DFT results

We ran PBEsol+SOC on TiAg3 (space group P6_3/mmc, hexagonal) (+2% biaxial strain parallel to (0001)) and found that its DOS within ~0.2 eV of EF is 1.035 states/eV per atom, its maximum local spin moment is 0.640 μ_B and its largest orbital moment magnitude on any atom is 0.007 μ_B.